Ga2PSb in R3m by MACE-MPA-0 (machine-learned potential) (remark: without LO-TO splitting) -> highest Γ-point phonon frequency 333 1/cm
TiV$_{2}$W$_{3}$N$_{6}$ in Imm2, -3% uniaxial strain parallel to [001] by DFT (PBE) -> average DOS within approximately ±0.4 eV of the Fermi level 0.373 states/eV per atom, strain energy 16.33 meV/atom, uniaxial stress (tension positive) -18.12 GPa
dhcp Al, +0.75% [1$\bar{1}$00]/[11$\bar{2}$0] shear strain by DFT (PBE) -> average DOS within approximately ±0.2 eV of the Fermi level 0.406 states/eV per atom, avg. Fermi velocity v$_{F}$ 13.00 10⁵ m/s, strain energy 0.068 meV/atom, stress in shear 0.175 GPa
ZrTiN2 in R-3m by LDA (VWN) -> average DOS within approximately ±0.2 eV of the Fermi level 0.389 states/eV per atom